{"formula": "Ta3Si2", "sg": "P4/mbm", "case": "point defect O_i×, 30-atom cell", "xc": "r2SCAN", "maximum host-atom displacement Δr_max [Å]": 0.114}
{"formula": "trigonal Te", "sg": "P3121", "case": "neutral Te interstitial, 27-atom cell", "xc": "PBEsol", "maximum host-atom displacement Δr_max [Å]": 1.022}
{"formula": "ordered In0.375Ga0.5Al0.125N", "sg": "R3m", "case": "point defect In_i×, 48-atom cell", "xc": "r2SCAN", "maximum host-atom displacement Δr_max [Å]": 2.303}
{"formula": "SiC", "sg": "Imm2", "case": "neutral Si vacancy (site 3 of 3), 30-atom cell", "xc": "r2SCAN", "maximum host-atom displacement Δr_max [Å]": 0.299}
{"formula": "Fr3As", "sg": "P63/mmc", "case": "point defect O_i×, 24-atom cell", "xc": "r2SCAN", "maximum host-atom displacement Δr_max [Å]": 0.440}
{"formula": "Rb2PdH6", "sg": "Fm-3m", "case": "point defect H_i×, 36-atom cell", "xc": "r2SCAN", "maximum host-atom displacement Δr_max [Å]": 1.567}
{"formula": "Cs5F4Cl", "sg": "C2/m", "case": "point defect H_i×, 30-atom cell", "xc": "PBEsol", "maximum host-atom displacement Δr_max [Å]": 1.688}
{"formula": "Ba3Pd2Ag7", "sg": "C2/m", "case": "neutral Ag interstitial, 36-atom cell", "xc": "PBEsol", "maximum host-atom displacement Δr_max [Å]": 3.421}
{"formula": "CsRbPdS2", "sg": "Imm2", "case": "point defect Rb_i×, 35-atom cell", "xc": "r2SCAN", "maximum host-atom displacement Δr_max [Å]": 1.472}
{"formula": "CsAgO", "sg": "I4/mmm", "case": "point defect Cu_i×, 36-atom cell", "xc": "r2SCAN", "maximum host-atom displacement Δr_max [Å]": 2.615}
{"formula": "SrPtTeO6", "sg": "P312", "case": "point defect Xe_i×, 27-atom cell", "xc": "HSE06", "maximum host-atom displacement Δr_max [Å]": 0.519}
{"formula": "RbKPb2I6", "sg": "R3", "case": "neutral K interstitial, 30-atom cell", "xc": "r2SCAN", "maximum host-atom displacement Δr_max [Å]": 0.713}
{"formula": "Rb2PdSe2", "sg": "Immm", "case": "point defect Pd_i×, 35-atom cell", "xc": "r2SCAN", "maximum host-atom displacement Δr_max [Å]": 0.697}
{"formula": "Mg4TiSiO8", "sg": "C2/m", "case": "point defect O_i×, 28-atom cell", "xc": "r2SCAN", "maximum host-atom displacement Δr_max [Å]": 0.559}
{"formula": "Hf3V2Se9Te", "sg": "P3m1", "case": "point defect O_i×, 45-atom cell", "xc": "rVV10", "maximum host-atom displacement Δr_max [Å]": 0.353}
{"formula": "TaNbSi3C5", "sg": "P3m1", "case": "neutral Ta interstitial, 40-atom cell", "xc": "r2SCAN", "maximum host-atom displacement Δr_max [Å]": 1.564}
{"formula": "Sc3O", "sg": "P6322", "case": "point defect C_i×, 24-atom cell", "xc": "r2SCAN", "maximum host-atom displacement Δr_max [Å]": 0.073}
{"formula": "Ga2Al2N3As", "sg": "P1", "case": "point defect V_Ga× (site 3 of 4), 32-atom cell", "xc": "r2SCAN", "maximum host-atom displacement Δr_max [Å]": 0.446}
{"formula": "TiNb2WAl12", "sg": "Cmm2", "case": "neutral C interstitial, 48-atom cell", "xc": "r2SCAN", "maximum host-atom displacement Δr_max [Å]": 0.123}
{"formula": "Sc4CSe3", "sg": "Cmmm", "case": "point defect V_Sc× (12-fold site), 32-atom cell", "xc": "r2SCAN", "maximum host-atom displacement Δr_max [Å]": 0.266}
{"formula": "SnCl2", "sg": "C2/m", "case": "point defect Cu_i×, 27-atom cell", "xc": "rVV10", "maximum host-atom displacement Δr_max [Å]": 1.546}
{"formula": "Ir4Ga3Al", "sg": "P4/mmm", "case": "neutral H interstitial, 32-atom cell", "xc": "r2SCAN", "maximum host-atom displacement Δr_max [Å]": 0.150}
{"formula": "CsI2Br", "sg": "Pnma", "case": "point defect V_Br×, 32-atom cell", "xc": "r2SCAN", "maximum host-atom displacement Δr_max [Å]": 0.564}
{"formula": "RuCu4Al10", "sg": "I4/mmm", "case": "point defect C_i×, 30-atom cell", "xc": "r2SCAN", "remark": "doubtful: a reported test of magnetic order or of stability may not show what is said of it", "maximum host-atom displacement Δr_max [Å]": 2.645}